Simulation summary

formula; case; theory; peak restoring force on the SiHO group [eV/Å]; SiHO displacement along the outward normal at peak force [angstrom]; SiHO exit angle relative to the normal as it clears the surface [deg]; E_trans,∥(SiHO) on clearing the surface [eV]; rotation-vibration kinetic energy of the SiHO fragment as it breaks free of the surface [eV]; slab kinetic energy as SiHO clears the surface [eV]
Si0.5Ge0.5(100)-(2×1), with one H on each dimer atom, then modified (added O: 0.8 per nm²); recoil ejection of SiHO from the surface, kick along the outward normal to the group SiHO as a whole with ligands that it shared with its neighbours, which has 1 Si-Si, 1 Si-Ge and 1 O-Si bonds to the surface and whose Si lies 1.38 Å below the highest atom, 1.22 nm² cell at 0 K, one trajectory after a recoil of 10.59 eV; r2SCAN molecular dynamics; 5.49; 0.790; 45; 0.82; 0.29; 1.08